Computed values

PBEsol gives Si: the Si(001) surface with 1 N and 1 H added, and 3 Si removed, structure 4d7c86 an energy difference ΔE with respect to the starting configuration of -1.17 eV.
GGA-PBE predicts that CsPt (Pm-3m) has a magnetic moment of 0.0 Bohr magnetons per atom.